| compound | space group | case | theory | remark | substitution energy [eV] |
|---|---|---|---|---|---|
| platinum(II) sulfide | P42/m | substitutional I impurity at the S site (IS), 1 in 16 | rMS-RPBEl | doubtful: it includes the strain energy of another functional's geometry | 2.32 |
| BaYAgS2Se | Cmcm | Br substituting for Se, 1 in 6 | GGA-PBEsol | - | 0.74 |
| Ti4P3 | I-43d | substitutional S impurity at the P site (SP), 1 in 12 | r2SCAN+SOC | - | -0.04 |
| gallium(III) sulfide | I41md | substitutional Al impurity at the Ga site (AlGa), 1 in 16 | r2SCAN meta-GGA | - | -1.05 |
| Sr4Zn2AlSi5 | P-6m2 | substitutional Ag impurity at the Zn site (AgZn), 1 in 6 | HSE06 hybrid DFT | doubtful: the cells may differ in a second way, such as a distortion that only some of them made, so their differences needn't come from the stated change | 0.35 |
| TaW | P-1 | Zr substituting for Ta (site 3 of 4), 1 in 16 | WC | doubtful: it includes the strain energy of another functional's geometry | 0.72 |
| A15 V3Al | - | substitutional Sn impurity at the Al site (Sn_Al), 1 in 8 | SevenNet-l3i5 (machine-learned potential) | - | 0.07 |
| alpha2-trititanium aluminide | - | substitutional Rh impurity at the Al site (RhAl), 1 in 6 | GGA-PBEsol | - | 0.45 |
| Sc2AgAl2 | P4/mbm | substitutional Cd impurity at the Ag site (CdAg), 1 in 6 | HSE06 hybrid DFT | - | -0.06 |
| Sc4Ru3In | P4/mmm | substitutional Mg impurity at the Sc site (MgSc), 1 in 16 | PET-OMat-S (machine-learned potential) | - | 1.09 |
| ZrNiZn3 | P-1 | substitutional Al impurity at the Zn site (AlZn) (6-fold site), 1 in 18 | r2SCAN+rVV10 | doubtful: it includes the strain energy of another functional's geometry | -0.44 |
| Nb4AlC2P | P-6m2 | substitutional Ge impurity at the Al site (GeAl), 1 in 4 | PET-OMat-S (machine-learned potential) | - | -0.12 |
| lithium iron silicate | Pmn21 | substitutional Cu impurity at the Fe site (CuFe), 1 in 4 | SOGGA11 | doubtful: it includes the strain energy of another functional's geometry | 0.24 |
| FrK2As | Fm-3m | substitutional Ba impurity at the K site (BaK), 1 in 16 | GGA-PBEsol | doubtful: the k-mesh, or the interpolation on it, may be too coarse | -0.21 |
| Y3Tl | R-3m | substitutional Hg impurity at the Tl site (HgTl), under +0.75% of biaxial strain in the (111) plane, 1 in 9 | DFT-LDA | doubtful: it includes the strain energy of another functional's geometry | 0.13 |
| chalcopyrite CuBSe2 | I-42d | substitutional Cl impurity at the Se site (ClSe), 1 in 16 | r2SCAN meta-GGA | - | 0.87 |
| hexagonal Y3Ge5 | P-62c | substitutional Ca impurity at the Y site (CaY), 1 in 12 | r2SCAN meta-GGA | doubtful | 0.81 |
| Ca4Cu | Cc | substitutional Li impurity at the Cu site (LiCu), 1 in 6 | optB88-vdW | doubtful: it includes the strain energy of another functional's geometry | 0.52 |
| In3Ga5Te4Se4 | Pm | I substituting for Se (site 4 of 4), 1 in 8 | r2SCAN-L | doubtful: it includes the strain energy of another functional's geometry | 1.19 |
| Pb3SnS4 | P21/m | substitutional Sb impurity at the Pb site (SbPb) (site 2 of 3), 1 in 12 | HSE06 hybrid DFT | - | 1.51 |
| Ag2HgSe2 | P-1 | substitutional Zn impurity at the Ag site (ZnAg), 1 in 14 | PET-OMAD-S (machine-learned potential) | - | -0.19 |
| HgZnS2 | P-4m2 | Ga substituting for Hg, 1 in 8 | PET-OMat-S (machine-learned potential) | - | -0.94 |
| delafossite silver indium oxide | R-3m | substitutional Pt impurity at the In site (PtIn), 1 in 7 | HSE06 hybrid DFT | doubtful: it includes the strain energy of another functional's geometry | 3.79 |
| PdCu4In | F-43m | substitutional Zn impurity at the Cu site (ZnCu), 1 in 16 | HSE06 hybrid DFT | - | -0.26 |
| wurtzite zinc oxide | - | substitutional Te impurity at the O site (TeO), 1 in 24 | MACE-MPA-0 (machine-learned potential) | - | 4.45 |
| Pd3In | Pmmn | Mg substituting for In, 1 in 8 | HSE06 hybrid DFT | - | 0.08 |
| Zr5Co2Ga | I4/mcm | substitutional Pb impurity at the Ga site (PbGa), 1 in 4 | GGA-PBEsol | - | 0.67 |
| hexagonal-diamond germanium | - | N substitutional (NGe), 1 in 48 | HSE06 hybrid DFT | doubtful | 2.80 |
| Hf2ZrTaS8 | Cm | substitutional Se impurity at the S site (SeS) (site 6 of 8), 1 in 16 | optB86b-vdW | doubtful: it includes the strain energy of another functional's geometry | 0.58 |
| HfZr2Se3Te3 | - | Sb substituting for Te (site 3 of 3) in a sheet, 1 in 9 | r2SCAN+SOC | doubtful: it includes the strain energy of another functional's geometry | 1.56 |
| Al2PAs | P-6m2 | substitutional S impurity at the As site (SAs), 1 in 9 | PET-OMat-S (machine-learned potential) | - | -1.30 |
| IrRhZnAl | F-43m | substitutional Ag impurity at the Rh site (AgRh), 1 in 8 | PET-OMat-S (machine-learned potential) | - | 1.22 |